- gaseous AlH(SiMe3)⁻, singlet, anion of: hydrido(trimethylsilyl)aluminium: ωB97X-D3(BJ) energy of zero-point vibrations 3.139 eV
- gaseous S2F10⁺, doublet, cation of: disulfur decafluoride: ωB97X-D3(BJ) energy of zero-point vibrations 0.980 eV
- gaseous TeH(iPr)⁺, doublet, cation of: hydrido(isopropyl)tellurium: ωB97X-D3(BJ) energy of zero-point vibrations 2.743 eV
- gaseous SbMe2(SMe)⁺, doublet, cation of: (methanethiolato)dimethylantimony: ωB97X-D3(BJ) energy of zero-point vibrations 3.064 eV
- gaseous HfCp(OH)⁺, doublet, cation of: (cyclopentadienyl)(hydroxo)hafnium: ωB97X-D3(BJ) energy of zero-point vibrations 2.674 eV
- gaseous In(vinyl)2, name: divinylindium: ωB97X-D3(BJ) energy of zero-point vibrations 2.256 eV
- gaseous chd, name: 1,3-cyclohexadiene: ωB97X-D3(BJ) energy of zero-point vibrations 3.365 eV
- gaseous WO2Br⁺, singlet, cation of: bromodioxotungsten: ωB97X-D3(BJ) energy of zero-point vibrations 0.206 eV
- gaseous MnBr(CO)3⁺, sextet, cation of: bromotricarbonylmanganese: ωB97X-D3(BJ) energy of zero-point vibrations 0.597 eV, harmonic frequency of the softest vibrational mode 26 1/cm, highest normal-mode frequency (harmonic) 2343 1/cm
- gaseous SnF(dmamp), name: (1-dimethylamino-2-methyl-2-propoxo)fluorotin: ωB97X-D3(BJ) energy of zero-point vibrations 5.550 eV
- gaseous RuO2I2, name: diiododioxoruthenium: ωB97X-D3(BJ) energy of zero-point vibrations 0.221 eV, harmonic frequency of the softest vibrational mode 76 1/cm, highest normal-mode frequency (harmonic) 1073 1/cm
- gaseous SnH3F, name: fluorotrihydridotin: ωB97X-D3(BJ) energy of zero-point vibrations 0.612 eV, harmonic frequency of the softest vibrational mode 513 1/cm, highest normal-mode frequency (harmonic) 2024 1/cm
- gaseous Zr(NH2)4, name: tetraamidozirconium: ωB97X-D3(BJ) energy of zero-point vibrations 2.648 eV
- gaseous IrCp(CNMe), name: (cyclopentadienyl)(methyl isocyanide)iridium: ωB97X-D3(BJ) (remark: a ground state's spin is unsure) energy of zero-point vibrations 3.590 eV
- gaseous Si(OSiH3)⁻, triplet, anion of: (siloxo)silicon: ωB97X-D3(BJ) energy of zero-point vibrations 0.789 eV, harmonic frequency of the softest vibrational mode 114 1/cm, highest normal-mode frequency (harmonic) 2195 1/cm
- gaseous LaI3⁺, doublet, rearranged, cation of: lanthanum triiodide: ωB97X-D3(BJ) energy of zero-point vibrations 0.047 eV